compound; space group; theory; result
MgGeP2; I-42d; a thermal average over PBEsol's bands (fitted to HSE06's, with spin-orbit coupling); hole conductivity effective mass (HSE06 bands) 0.478 mₑ
Mg4ZnSe5; R3m; DFT (r2SCAN); lattice thermal conductivity along the most conductive direction at room temperature (BTE, r2SCAN) 15.53 W/mK
Ag2HgSiS4; I-42m; ensemble Monte Carlo (on r²SCAN's valleys corrected by HSE06); electron drift velocity at 100 kV/cm 1.39 10⁷ cm/s
AlZn3Ti4; Pmmm; DFT-PBEsol; "density 5.72 g/cm^3; decomposition energy (negative if stable) 3 meV/atom; electronic DOS g(E_F) 1.06 per eV per atom"
(001) Ga6TiLi surface; P4/mmm; DFT (r2SCAN); surface formation energy 0.5 J/m2
Gd3Pt; Pnma; DFT (r2SCAN); "maximum atomic magnetic moment μ_max 7.28 Bohr magnetons; saturation magnetic polarisation J_s 2.39 T; abs((N_↑ − N_↓)/(N_↑ + N_↓)) at E_F 15 %; energetic preference for ferromagnetism over the lowest-lying alternative ordering 7 meV per magnetic atom"
ZrCuSiAs-type ZnLaAsO; -; r²SCANh; "electronic part of the relative permittivity (ε_el) 8.28; frequency of the lowest Γ-point optical mode 60 cm^-1; maximum phonon frequency ω_max at Γ (with NAC) 540 cm^-1"
Ga4CdBaO8; Imm2; HSEsol; volume per atom 13 Å3/atom
Pd3AgS4; Pm-3n; hybrid DFT (HSE06); calculated band-gap energy 0.0 eV
BiLaF6; Amm2; DFT (r2SCAN); net magnetic moment μ 0.0 μB per atom
Cr4AlAgSe8; F-43m; DFT (r2SCAN); volume per atom 22 Å3/atom
Zr2InS4; P2/m; r²SCAN+rVV10; E_f -1.5 eV atom⁻¹